Calculated properties

transition state of the gas-phase reaction Al(CH3CH(CH3)O)(CH3)2 + SiF(OH)(OSiH3)2 → Al(OSiF(OSiH3)2)(CH3CH(CH3)O)(CH3) + CH4, singlet path; second reactant: a molecular model of a silanol beside a fluoride; surface modeled: silica
functional: ωB97X-D3(BJ)
breaking aluminum–carbon bond distance: 2.09 Å
Mayer bond order for the Al-C bond being cleaved: 0.76
breaking hydrogen–oxygen bond distance: 1.16 Å
Mayer bond order for the H-O bond being cleaved: 0.46
d(Al–O) of the forming bond: 1.88 Å
Mayer bond index for the forming Al-O bond: 0.62

product complex of the gas-phase ligand exchange Al(CH3CH(CH3)O)(CH3)2 + AlCl3 → Al(CH3CH(CH3)O)(CH3)Cl + Al(CH3)Cl2, singlet
functional: ωB97X-D3(BJ)
Al–C distance (bond broken in the reaction): 4.38 Å
bond order (Mayer) of the Al–C bond broken on going from reactants to products: 0.00
Al–Cl distance (bond broken in the reaction): 4.35 Å
bond order (Mayer) of the Al–Cl bond broken on going from reactants to products: 0.00
distance between the Al and Cl atoms that become bonded in the reaction: 2.11 Å
Mayer bond order of the new Al–Cl bond made by the reaction: 1.15

reactant complex of the gas-phase ligand exchange Ru(C2H5)Cp(CO)2 + Al(CH3)3 → Ru(CH3)Cp(CO)2 + Al(C2H5)(CH3)2, singlet
functional: ωB97X-D3(BJ)
distance between the Al and C atoms that become bonded in the reaction: 3.34 Å
Mayer bond order of the new Al–C bond made by the reaction: 0.03

gaseous Al(iPr)Cl⁻, singlet, anion of: chloro(isopropyl)aluminium
functional: ωB97X-D3(BJ)
distance from the aluminum centre to a ligand carbon atom: 2.058 Å
Al-Cl internuclear distance: 2.301 Å
carbon–aluminum–chlorine angle: 96 deg